Simulation summary

Compound; Space group; System; Theory; Remark; Result
cubic Ba4Pd3; I-43d; neutral native Ba interstitial, 28-atom cell, Ba-rich; DFT-r2SCAN; -; formation energy 1.91 eV
monoclinic Cr2Si2O7; C2/m; neutral missing Si atom, 33-atom cell; DFT-r2SCAN; not the ground state; "mean outward shift of the defect site's first shell of neighbours 0.127 Å; largest shift of a host atom 0.332 Å"
cubic MgYCu2; Fm-3m; (110) facet, 11.6 Å film; DFT-HSE06; -; density of states within about 0.2 eV of the Fermi level 0.645 states/eV per atom
monoclinic HfS3; P2_1/m; substitutional Mo on the Hf site, 1 in 8; rVV10; -; substitution energy 3.55 eV